When a surface Co atom (bonded to 7 Si, and to C of the adsorbate; 0.5 Å below the adsorbate-free surface's top heavy atom) beside intact adsorbed acetylacetone (enol) on bare CoSi2(111), ending in a Si-Co-Si trilayer (coverage 0.91 per nm²) is calculated with r2SCAN+rVV10, the length of the shortest cobalt–silicon bond is 2.23 Å, the largest bonded Co–Si distance is 2.40 Å and the bond length between surface Co and adsorbate C is 2.08 Å.